First-principles data

At the r²SCAN ΔSCF on r²SCAN+rVV10 geometries level, a surface Si atom (bonded to 3 Si, and to N of the adsorbate; 0.3 Å below the adsorbate-free surface's top heavy atom) beside the adsorbed product of the step HfCp(NMe2)3 → Hf(C5H5)(NMe2)2* + NMe2* on bare Si(100), with buckled dimers (p(2×2)) (coverage 0.85 per nm²) (remark: its lab check passed, but had no case like this; the product may have lower forms) shows a core-level Si 2p3/2 binding energy (from the vacuum level of the adsorbate-free surface, calibrated to one measured line) of 104.94 eV, a core-level Si 2p3/2 binding-energy shift (relative to the substrate's own line) of 0.70 eV, an initial-state part of the Si 2p3/2 shift (relative to the substrate's own line) of 0.58 eV and a final-state (screening) part of the Si 2p3/2 shift (relative to the substrate's own line) of 0.12 eV.
According to r²SCAN ΔSCF on r²SCAN+rVV10 geometries, a surface Si atom (bonded to H and 3 O; 1.4 Å below the adsorbate-free surface's top heavy atom) beside reacted SiH2I2 (split into HI2Si (on O) and H (on Si)) on dried a-SiO2 with strained, exposed Si atoms and 1.4 free OH groups per nm² (adsorbed at a surface density of 0.69 × 10¹⁴ per cm²) (remark: its lab check passed, but had no case like this; one small patch, and a learned potential made the glass; the surface is metastable, as it has a lower form; other products may be lower) has a core-level Si 2p3/2 binding energy (from the vacuum level of the adsorbate-free surface, calibrated to one measured line) of 108.47 eV, a core-level Si 2p3/2 binding-energy shift (relative to the substrate's own line) of -0.34 eV, an initial-state part of the Si 2p3/2 shift (relative to the substrate's own line) of -0.37 eV and a final-state (screening) part of the Si 2p3/2 shift (relative to the substrate's own line) of 0.03 eV.